Compound & System & Theory & Remark & A$_{iso}$(177Hf) of the atom with the highest spin population, q = +1 [MHz] \\
\hline
vacant O site near the boundary between non-crystalline HfO$_{2}$ and non-crystalline Al$_{2}$O$_{3}$ & 3-coordinated site (all Hf) in amorphous HfO$_{2}$, 4.1 Å away from interface 2 & HSE & one site in one model; this method missed its lab check & 148.9 \\
vacant O site near the boundary between non-crystalline HfO$_{2}$ and non-crystalline InGa$_{3}$Zn$_{2}$O$_{8}$ & 3-coordinated site (all Hf) in amorphous HfO$_{2}$, 1.0 Å away from interface 1 & HSE & one site in one model; this method missed its lab check & 298.8 \\